With HSE06, we obtain for Zn2Si2SbAs3 [C2, monoclinic] a calculated Eg^dir of 1.39 eV.

With HSE06, we obtain for Y2MnO4(AsO4) [I-4m2, tetragonal] a calculated Eg^dir of 3.33 eV.

Calculations on SbAsS3 [Pnma] with HSE06+D3 yield a calculated Eg^dir of 1.27 eV, a ρ of 4.51 g cm⁻³ and an energy relative to the most stable decomposition products of 28 meV atom⁻¹. Measurements on SbAsS3 (getchellite, P21/c) find a density of 4.01 g/cm³ (X-ray density from cell).

With HSE06, we obtain for Cs2Sn2O3 [Pnma, orthorhombic] a calculated Eg^dir of 3.45 eV and a bandgap calculated with spin–orbit coupling (SOC) of 3.41 eV.